Computed values

| compound | space group | method | result |
|---|---|---|---|
| Ca2NiMnO6 | P312 | r²SCAN+U | density-of-states mass of conduction electrons 6.6 m_0; effective density of states at the conduction band edge at 300 K 4.3e+20 cm^-3; energy difference from the first conduction band to the next with the same spin 0.05 eV; energy offset to the CBM of the other spin channel 0.06 eV; hole effective mass mp* 4.4 m_0; density of states effective mass of holes 3.1 m_0 |
| monoclinic Fr₂SbF₈ | C2/m | DFT-r2SCAN | density-of-states mass of conduction electrons 16 m_0; effective density of states at the conduction band edge at 300 K 1.6e+21 cm^-3; energy difference from the first conduction band to the next with the same spin 2.35 eV; energy offset to the CBM of the other spin channel 2.35 eV; density of states effective mass of holes 21 m_0; hole effective density of states (Nv) at 300 K 2.4e+21 cm^-3 |
| alpha-HfW₂O₈ | - | DFT-r2SCAN | density-of-states mass of conduction electrons 11 m_0; effective density of states at the conduction band edge at 300 K 9.3e+20 cm^-3; energy difference between the first and second conduction bands 0.00 eV; hole effective mass mp* 7.2 m_0; density of states effective mass of holes 11 m_0; hole effective density of states (Nv) at 300 K 9.6e+20 cm^-3 |
| cubic Cs₆VCl₈ | Fm3̄m | r²SCAN+U+rVV10 | density-of-states mass of conduction electrons 0.39 m_0; effective density of states at the conduction band edge at 300 K 6e+18 cm^-3; energy difference from the first conduction band to the next with the same spin 0.97 eV; energy offset to the CBM of the other spin channel 0.07 eV; hole effective mass mp* 23 m_0; density of states effective mass of holes 15 m_0 |
| CsVF5 | C2/c | r²SCAN+U | density-of-states mass of conduction electrons 22 m_0; effective density of states at the conduction band edge at 300 K 2.5e+21 cm^-3; energy difference from the first conduction band to the next with the same spin 0.00 eV; energy offset to the CBM of the other spin channel 0.70 eV; density of states effective mass of holes 22 m_0; hole effective density of states (Nv) at 300 K 2.7e+21 cm^-3 |
| orthorhombic Lu₂S₃ | Pnma | DFT-r2SCAN | density-of-states mass of conduction electrons 0.45 m_0; effective density of states at the conduction band edge at 300 K 7.5e+18 cm^-3; energy difference between the first and second conduction bands 0.93 eV; hole effective mass mp* 0.76 m_0; density of states effective mass of holes 0.84 m_0; hole effective density of states (Nv) at 300 K 1.9e+19 cm^-3 |
| orthorhombic NaMgAsO₄ | Pnma | DFT-r2SCAN | density-of-states mass of conduction electrons 0.45 m_0; effective density of states at the conduction band edge at 300 K 7.5e+18 cm^-3; energy difference between the first and second conduction bands 1.24 eV; hole effective mass mp* 6.3 m_0; density of states effective mass of holes 13 m_0; hole effective density of states (Nv) at 300 K 1.2e+21 cm^-3 |
| orthorhombic C₁₀H₆O₄N₄ | Fmmm | r²SCAN+rVV10 | density-of-states mass of conduction electrons 4.2 m_0; effective density of states at the conduction band edge at 300 K 2.1e+20 cm^-3; energy difference between the first and second conduction bands 0.18 eV; hole effective mass mp* 2.0 m_0; density of states effective mass of holes 2.6 m_0; hole effective density of states (Nv) at 300 K 1.1e+20 cm^-3 |